Calculations on tetragonal MgZr2Sn(100) surface in I4/mmm (film 8.6 angstroms in thickness) with HSE yield a computed band gap of 0.00 eV.
With HSE, we obtain for orthorhombic Ca2LaIr(110) surface in Pnma (film 8.9 angstroms in thickness) a computed band gap of 0.00 eV.
With HSE, we obtain for tetragonal SrZnCl4 in I41/a a computed band gap of 5.91 eV.
With HSE, we obtain for a (010) film of Y2NiGe (roughly 8 angstroms thick, using the ordered phase's crystallographic axes, outermost nickel atoms replaced by palladium) a computed band gap of 0.00 eV.
With GGA-PBEsol, we obtain for the (10-10) surface of Ni2AuIn in P6mm (14.6 Å film) a computed band gap of 0.00 eV.
Calculations on monoclinic TlFeS2(100) surface in C2/m (film 15.1 angstroms in thickness) with HSE (remark: not the ground state; doubtful) yield a computed band gap of 0.00 eV.
With HSE, we obtain for the (001) surface of Ta4InSe4S4 in F-43m (15.6 Å film) a computed band gap of 0.00 eV.
With HSE, we obtain for orthorhombic Pb2SnSTeSe in Cmcm (remark: doubtful: the cells may differ in a second way, such as a distortion that only some of them made, so their differences needn't come from the stated change) a computed band gap of 0.71 eV.
With HSE, we obtain for the (001) surface of CaPdAs2 in Cmcm (6.9 Å film) a computed band gap of 0.00 eV.
With AK13, we obtain for triclinic Mg4ZnSSe4 in P1 a computed band gap of 4.69 eV.
Calculations on monoclinic Nb4MnMo in P2/m with optPBE-vdW yield a computed band gap of 0.00 eV.
With HSE06+D3(BJ), we obtain for a sheet of Ag2RhCl6 in R-3 (1 layer) a computed band gap of 0.00 eV.
Calculations on Lu4SnGeTe2 in I-4 with HISS+SOC yield a computed band gap of 0.87 eV.
With GGA-PBEsol, we obtain for cubic Co2AlSi(110) surface in Fm-3m (film 5.9 angstroms in thickness) a computed band gap of 0.00 eV.
Calculations on a (11-20) film of Ga4AlN2P3 (roughly 7 angstroms thick, using the ordered phase's crystallographic axes, outermost phosphorus atoms replaced by arsenic) with HSE yield a computed band gap of 1.97 eV.
Calculations on rhombohedral Au2Cu3InSn6(11-20) surface in R-3 (film 7.5 angstroms in thickness) with HSE12s yield a computed band gap of 0.00 eV.
Calculations on the (100) surface of Ti4CoCu3 in I4mm (6.4 Å film) with LDA yield a computed band gap of 0.00 eV.
Calculations on trigonal diniobium carbide(11-20) surface in P-3m1 (film 4.7 angstroms in thickness) with optB88-vdW yield a computed band gap of 0.00 eV. When bulk NbC0.5 (alloy, orthorhombic) is measured, the band gap is 0 eV (a metal, no gap).
With LDA, we obtain for tetragonal ZrNi4P2(001) surface in P42/mnm (film 8.9 angstroms in thickness) a computed band gap of 0.00 eV.
With HSE, we obtain for ZrCu2Ga in Fm-3m a computed band gap of 0.00 eV.
Calculations on monoclinic Ga2In6Sb5PAs2 in Cm with OFR2 yield a computed band gap of 0.00 eV.
Calculations on the (100) surface of ZrTaCoSi2 in I-4m2 (3.8 Å film) with HSE yield a computed band gap of 0.00 eV.
With HISS+SOC, we obtain for orthorhombic cadmium telluride(010) surface in Pbca (film 18.4 angstroms in thickness) a computed band gap of 2.05 eV. Experiment gives bulk CdTe (F-43m) a band gap of 1.5 eV (bulk).
With HSEsol, we obtain for Cu4In3Sn3Bi2 in Cm a computed band gap of 0.00 eV.
With HSE, we obtain for cubic Fr2KAlCl6(110) surface in Fm-3m (film 7.5 angstroms in thickness) a computed band gap of 5.21 eV.
Calculations on rhombohedral InBiTe2 in R3m with HSE yield a computed band gap of 0.52 eV.
With HSE, we obtain for a (010) film of IrAsTe (roughly 12 Å in thickness, outermost Te sites occupied by Se) a computed band gap of 1.40 eV.
Calculations on hexagonal Hf2Mn3Ge(10-10) surface in P63/mmc (film 12.8 angstroms in thickness) with HSE yield a computed band gap of 0.00 eV.
Calculations on trigonal In2Sn7(0001) surface in P-31m (film 8.6 angstroms in thickness) with HSE yield a computed band gap of 0.00 eV.
With GGA-PBEsol, we obtain for the (001) surface of Hf5Bi4 in I4/m (5.7 Å film) a computed band gap of 0.00 eV.
Calculations on monoclinic VTaC2 in C2/m with HSE yield a computed band gap of 0.00 eV.
Calculations on tetragonal V2Sn(110) surface in I4/mmm (film 6.9 angstroms in thickness) with HSE yield a computed band gap of 0.00 eV.